DFT results

[DFT (LDA)] TiO₂ (010) (Pnma), 7.5 Å thick layer: ionization potential = 8.04 eV [experiment: TiO2 (phase not stated): ionisation energy = 7.3 eV]
[DFT-HSE06] Al₂InP₂As (P3m1), Cd replacing In (Cd_{In}), doped with 25% cadmium (remark: doubtful: the k-mesh, or the interpolation on it, may be too coarse): computed widest gap in the density of states around EF = 1.057 eV, cell spin magnetic moment = 0.000 μ_B, highest spin magnetic moment among all atomic sites = 0.000 μ_B
[DFT (LDA)] SnVS₄ (P2/m), Al replacing Sn (Al_{Sn}), substituted fraction x = 1/4 (remark: not the ground state; doubtful: it includes the strain energy of another functional's geometry): substitution energy = -1.58 eV
[PBE+D3(BJ)] InAsS₄ (P2/m), 2D sheet, 2 monolayers: work function = 6.11 eV
[DFT-PBEsol] GeSi₅N₈ (Pm), neutral N vacancy (V_{N}) (site 8 of 8), 28 atoms per supercell (remark: doubtful): cell spin magnetic moment = 0.457 μ_B, highest spin magnetic moment among all atomic sites = 0.071 μ_B
[AM05] Cs₂O (11-20) (R-3m), 8.5 Å thick layer: E_surf = 0.18 J/m2
[DFT-PBE] Li₁₈Si₃Ge₅ (P3m1): formation energy per atom = -0.31 eV per atom
[PBE+D3(BJ)] Sb₄Se₃Te₃ (Pm): volume = 28.9 A^3/atom
[DFT-HSE06] ZnIn2Se4 (I-4), under -1% of biaxial strain in the (001) plane: computed widest gap in the density of states around EF = 1.822 eV, computed energy gap between occupied and unoccupied states = 1.822 eV [experiment: unstrained ZnIn2Se4 (defect chalcopyrite, I-4): band gap = 1.82 eV (photoelectric)]
[DFT-PBE] In2Al5Ga (Fmmm): DOS near EF (about ±0.4 eV) = 0.422 states/eV per atom, energy of mixing ΔE_mix (reference states: InAl₃ and InGa₃, both in space group Pmmm) = 18.15 meV/atom
[DFT (LDA)] SnCSi₆ (R3m): DOS near EF (about ±0.4 eV) = 0.131 states/eV per atom
[DFT-PBE] TiZr₂HfN₄ (R3m), O replacing N (O_{N}) (next to 3 Hf and 3 Ti), substituted fraction x = 1/16: DOS near EF (about ±0.4 eV) = 0.356 states/eV per atom
[DFT-PBEsol] CdAs₂O₆ (11-20) (P-31m), 9.8 Å thick layer: ionization potential = 7.65 eV
[GFN1-xTB (tight binding)] Ge₇C (P-43m), neutral interstitial C (Cᵢ), 32 atoms per supercell: DOS near EF (about ±0.4 eV) = 0.233 states/eV per atom
[PBE0@PBE] chalcopyrite ZnGeAs₂: computed minimum direct band gap = 1.743 eV [experiment: band gap = 1.16 eV (chalcopyrite)]
[DFT-PBEsol] BaH₂ (Fm-3m): lattice parameter a = 6.273 Å